First-principles data

With PET-OMAD-S (machine-learned potential), we obtain for cubic Ag3VTe4 (space group P-43m) a modulus of rigidity (Hill average) of 4.24 GPa, a VRH Young's modulus of 11.55 GPa, a c11 of 25.60 GPa, a c12 of 8.19 GPa, a c44 of 2.50 GPa and a Hill-averaged Poisson ratio of 0.362. With MACE-MPA-0 (machine-learned potential), we obtain for simple cubic tin a modulus of rigidity (Hill average) of 16.17 GPa, a VRH Young's modulus of 43.37 GPa, a c11 of 110.3 GPa, a c12 of 12.88 GPa, a c44 of 6.02 GPa and a Hill-averaged Poisson ratio of 0.341. Experimentally, Sn (I41/amd) has a Poisson's ratio of 0.34 (298 K). Experimentally, Sn (β (tetragonal), I41/amd) has a Young's modulus of 44 GPa. Experimentally, Sn (β, I41/amd) has a shear modulus of 18.4 GPa (293 K).